DFT results

Compound, Symmetry, Functional, Width of hyperbolic range [eV], Mean interband ε2 from 800 to 2500 nm
Zn2Sn, Imm2, DFT-r2SCAN, 0.00, 74
Au3Sn2Bi2, C2/m, r2SCAN+rVV10, 0.00, 65
BaSrCa2In2, P-3m1, DFT-r2SCAN, 0.00, 23
Sr4Pd2In3, C2/m, DFT-r2SCAN, 0.00, 35
PaTcPO, P4/nmm, DFT-r2SCAN, 0.00, 31
La3P2S, Immm, r2SCAN+rVV10, 0.00, 0.28
Hf6PdCu, I4/mmm, DFT-r2SCAN, 0.00, 46
Ba3Ag2Ga9, Immm, DFT-r2SCAN, 0.00, 39
BaSrPd2As2, P-3m1, r2SCAN+rVV10, 0.68, 10
VMnNi6, P4/mmm, DFT-r2SCAN, 0.00, 63
Zr5ZnAs3, P63/mcm, DFT-r2SCAN, 0.00, 43
Sr3ScTa2O9, P-3m1, DFT-r2SCAN, 0.00, 0.17
U2Co2Al, P4/mbm, DFT-r2SCAN, 0.00, 57
YPdAg2, I4/mmm, DFT-r2SCAN, 0.00, 17
CaAu3Ga3, P21/m, DFT-r2SCAN, 0.00, 67
Ni3Rh2B2, C2/m, DFT-r2SCAN, 0.00, 55
NiAs-type NbS, P63/mmc, DFT-r2SCAN, 0.00, 34
Pd7InAs2Te2, I4/mmm, DFT-r2SCAN, 0.00, 43
LuNiGa2, Cmcm, DFT-r2SCAN, 0.00, 26
ZrSn3, Cmcm, DFT-r2SCAN, 0.00, 49
BaNiCuSb2, I-4m2, DFT-r2SCAN, 0.00, 24
AgSeS, P2/m, DFT-r2SCAN, 0.00, 7.3
In4Sn3, R-3m, DFT-r2SCAN, 0.00, 73
UAl, Pmma, DFT-r2SCAN, 0.00, 66
MgRh3In2, P4/mmm, DFT-r2SCAN, 0.00, 25
Ba6O3NF2, C2/m, DFT-r2SCAN, 0.00, 0.40
Ba3Pd4Zn7, C2/m, DFT-r2SCAN, 0.00, 38
LaSc2Ga3, P4/mmm, DFT-r2SCAN, 0.09, 42
Mg6Rh2Ag, P42/mnm, DFT-r2SCAN, 0.00, 38
Mg5In8Sn, I-4, DFT-r2SCAN, 0.00, 98
Y2Pd5Cu5, Pmmm, DFT-r2SCAN, 0.00, 38
Ag2Zn6Ga3, P-1, DFT-r2SCAN, 0.00, 75